First-principles data

Q: What does r²SCAN give for tetragonal Co2HfSi2 [I4/mmm]?
A: The average formation energy E_f for a vacancy set is 2.02 eV.

Q: What does PBEsol give for YTiSi [P4/nmm]?
A: The average formation energy E_f for a vacancy set is 2.57 eV.

Task: estimate the r²SCAN result for hexagonal AlFe3Ti2 [P6_3/mmc].
Answer: average formation energy E_f for a vacancy set 2.55 eV

Task: estimate the r²SCAN result for tetragonal AlHf [P4/mmm].
Answer: average formation energy E_f for a vacancy set 1.89 eV